Simulation summary

When Th2As2Se (P-3m1) is calculated with mBEEF, the volume is 27.0 A^3/atom. When N₃Sr₃Ta (Cmcm, orthorhombic) is calculated with r2SCAN meta-GGA, the volume is 20.1 A^3/atom. We ran HSE06 hybrid DFT on C₄MoTa₄ (I4/m, tetragonal) and found that its volume is 11.8 A^3/atom. We ran DFT (PBEsol) on BeCdHgSe₃ (Imm2, orthorhombic) and found that its volume is 24.1 A^3/atom. When As₄Ga₃In₂Sb (Imm2, orthorhombic) is calculated with WC, the volume is 26.6 A^3/atom. We ran r2SCAN meta-GGA on ZnZr₃ (Pmm2, orthorhombic) and found that its volume is 21.0 A^3/atom. We ran r2SCAN meta-GGA on AgCaSe₄SrY (P2/m, monoclinic) and found that its volume is 26.3 A^3/atom. We ran HSE06+D3 on SiH3Cl (Pmn21) and found that its volume is 16.9 A^3/atom. When B₂LaRuZn (I4̄m2, tetragonal) is calculated with HSE06 hybrid DFT, the volume is 14.9 A^3/atom. When GeKMgO₄Rb (I4̄, tetragonal) is calculated with r2SCAN+D3(BJ)-ATM, the volume is 16.0 A^3/atom. When S₅Sn₄ (I4/m, tetragonal) ((110) biaxial strain, ε = +1.2%) is calculated with r2SCAN meta-GGA, the volume is 24.8 A^3/atom. We ran PET-OMat-S (machine-learned potential) on LaPtSi (I41md) (-1% biaxial strain in the (001) plane) and found that its volume is 22.2 A^3/atom. When Ag₂AsPSr₂ (P6̄m2, hexagonal) (pressurized to 2 GPa) is calculated with PET-MAD-S 1.6+D3(BJ) (machine-learned potential), the volume is 22.7 A^3/atom. When CaO₃Pd (P6₃22, hexagonal) is calculated with DFT-LDA, the volume is 12.9 A^3/atom. We ran DFT (PBEsol) on Au₂IK₃ (P4/mmm, tetragonal) and found that its volume is 32.2 A^3/atom. We ran PET-OMat-S (machine-learned potential) on Ta5Nb (Cmmm) and found that its volume is 18.3 A^3/atom. We ran DFT (PBEsol) on Ag₅AuZn₄ (C2, monoclinic) and found that its volume is 15.5 A^3/atom. When Al₂CuPt (Cmme, orthorhombic) is calculated with PET-MAD-S 1.6 (machine-learned potential), the volume is 13.8 A^3/atom. We ran rSCAN on B₄BiPSb₂ (R3m, rhombohedral) and found that its volume is 17.1 A^3/atom. We ran PET-OMAD-S (machine-learned potential) on IrTi₂Zn₅ (I4/mmm, tetragonal) and found that its volume is 14.2 A^3/atom. When O₉YZr₄ (P1, triclinic) is calculated with r2SCAN meta-GGA, the volume is 12.2 A^3/atom. We ran rVV10 on HfMoS3Te (P3m1) (at 4 GPa) and found that its volume is 20.4 A^3/atom. When Ta3Te (Pm-3n) is calculated with r2SCAN meta-GGA, the volume is 18.4 A^3/atom. When Sb₂YZr (R3̄m, rhombohedral) is calculated with DFT (PBEsol), the volume is 26.1 A^3/atom.